Calculated properties

formula	symmetry	theory	average volume per atom [A^3/atom]
Pd3SeS3Te2	P3m1	rev-vdW-DF2	19.8